First-principles data

MgO, substitutional yttrium on the magnesium site (Y_Mg)
functional: HSE06
Y–O nearest-neighbour bond length for charge +1: 2.18 Å
off-center displacement of Y (charge state +1): 0.00 Å

polar orthorhombic ZrO2, substitutional yttrium on the zirconium site (Y_Zr)
functional: HSE06
Y–O nearest-neighbour bond length for charge +1: 2.12 Å
off-center displacement of Y (charge state +1): 0.25 Å
Y–O nearest-neighbour bond length for charge -1: 2.17 Å
off-center displacement of Y (charge state -1): 0.04 Å

PbZrO3 (space group Pbam), substitutional yttrium on the lead site (Y_Pb), 4h Wyckoff site, 8 O neighbours, mean distance 2.73 Å
functional: HSE06
Y–O nearest-neighbour bond length for charge +1: 2.32 Å
off-center displacement of Y (charge state +1): 0.11 Å
Y–O nearest-neighbour bond length for charge -1: 2.24 Å
off-center displacement of Y (charge state -1): 0.11 Å

ferroelectric LiNbO3 (space group R3c), Y on Li's site
functional: r²SCAN
remark: this charge state isn't settled
Y–O nearest-neighbour bond length for charge +1: 2.14 Å
off-center displacement of Y (charge state +1): 0.26 Å